Calculated properties

V_O in a-In-Ga-Zn-O (In:Ga:Zn = 2:1:1), Fermi level at the conduction band minimum (CBM), statistics over 32 possible electron trap sites by HSE06 hybrid DFT (remark: a learned potential made the glass; not checked against measurements) => proportion of sites with equilibrium charge state 0 19 %